Simulation summary

We ran GFN1-xTB (tight binding) on rhombohedral C7 Hf1 Si6 (R3m, No. 160) (remark: doubtful) and found that its CBM effective mass is 8.81 m₀.

We ran MACE-MPA-0 (machine-learned potential) on tetragonal Cu1 Hf1 O4 Pb1 (I4mm, No. 107) and found that its E$_f$ is -2.0 eV atom⁻¹.

When rhombohedral As1 In6 (R$\bar{3}$m, No. 166) is calculated with r²SCAN+SOC (remark: doubtful: it includes the strain energy of another functional's geometry), the E$_f$ is 0.1 eV atom⁻¹.

When hexagonal N1 W1 (P6$_3$mc, No. 186) is calculated with PBE, the E$_f$ is -0.4 eV atom⁻¹. Experiment gives N1 W1 (δ, WC-type, P-6m2) a formation enthalpy of -24.5 kJ/mol, or -0.127 eV/atom (298 K).

When graphite (C) (P6$_3$/mmc, No. 194) is calculated with rev-vdW-DF2, the energy per atom referenced to the R$\bar{3}$m structure is -0.56 meV/atom.

We ran r2SCAN on trigonal N2 V1 W1 (P3m1, No. 156) ([1$\bar{1}$00]–[11$\bar{2}$0] shear strain: +1.8%) and found that its near-Fermi-level density of states (DOS, window half-width ≈ 0.2 eV) is 0.626 states/eV per atom, its elastic strain energy is 0.858 meV/atom and its τ is 1.323 GPa.

When Co4AgCu3 (I4/mmm) is calculated with optB86b-vdW, the near-Fermi-level density of states (DOS, window half-width ≈ 0.2 eV) is 1.065 states/eV per atom, the degree of spin polarisation around E$_F$ is -72.03 % and the maximum spin magnetic moment on a single atom is 1.697 Bohr magnetons.

When monoclinic Mg4 O8 Ti1 Zr1 (C2/m, No. 12) is calculated with WC, the calculated E$_g$ (direct) is 3.009 eV.